DFT results

| Compound | Space group | Case | Method | Remark | Result |
|---|---|---|---|---|---|
| Hf8C3N2 | C2/m | - | r2SCAN | - | electronic density of states near the Fermi level (within about 0.4 eV) 0.375 states/eV per atom |
| trigonal Pt3Cu2 (10-10) | #164 | slab thickness = 9.4 Å | PBEsol | - | surface energy 2.3 J m-2 |
| rhombohedral CsCaI3 (10-10) | #167 | slab thickness = 10.0 Å | PBEsol | - | electron affinity (EA) 2.2 eV |
| tetragonal Ni3Pt5Si4 | #121 | - | PBEsol | - | electronic density of states near the Fermi level (within about 0.4 eV) 0.390 states/eV per atom; Hill shear modulus 48.02 GPa; aggregate Young's modulus Y (VRH) 134.0 GPa; highest phonon frequency at q = 0 for the cell used in the calculation 441.7 1/cm; formation energy referenced to the I4/mmm phases of Pt2Si and Ni2Si -18.06 meV/atom; polycrystalline Poisson's ratio ν (Hill average) 0.395 |
| tetragonal Mg2HgZn2Se5 (100) | #119 | slab thickness = 6.2 Å | PBEsol | - | ionization potential (IP) 5.4 eV |
| trigonal BaMgZn2Ga2 | #164 | substitutional Al impurity at the Zn site, 1 out of 18 | r2SCAN+SOC | - | substitution energy 0.1 eV |
| tetragonal CoCu3Al (110) | #107 | slab thickness = 5.6 Å | PBEsol | - | avg. NN distance rNN 2.434 Å; slab thickness between the outermost nuclei 4.290 Å; closest atom–atom distance 2.391 Å |
| rhombohedral Ba3BiO | #166 | - | PBEsol | - | electronic density of states near the Fermi level (within about 0.4 eV) 0.507 states/eV per atom |
| triclinic Os2Sb2TeS | #2 | - | B3LYP | - | calculated band gap 1.7 eV |
| orthorhombic Ti8Ta8C15N | #42 | - | PBEsol | - | electronic density of states near the Fermi level (within about 0.4 eV) 0.279 states/eV per atom |
| orthorhombic Cr3CAs (110) | #63 | slab thickness = 5.6 Å | SevenNet-0 (machine-learned potential) | not the ground state | surface energy 1.9 J m-2 |
| hexagonal Zr3Rh2NiGa3 (10-10) | #189 | slab thickness = 18.5 Å | PBEsol | - | work function 3.9 eV |